DFT results

When an O atom (bonded to 2 Ga and 2 Zn; to 1 Ga and 2 Zn without the defect; 2.97 Å from the defect) at interstitial H (charge -1; as H on metal; nearest metals Zn at 1.7 Å, Zn at 1.8 Å, Ga at 3.0 Å, Ga at 3.0 Å and Zn at 3.2 Å) in amorphous InGaZnO$_{4}$ (a-InGaZnO$_{4}$) is calculated with LAK on r2SCAN geometries (remark: such values missed their lab check; a learned potential made the glass; usually not the lowest form at this charge), the quadrupole coupling C_Q of ¹⁷O is -3.28 MHz.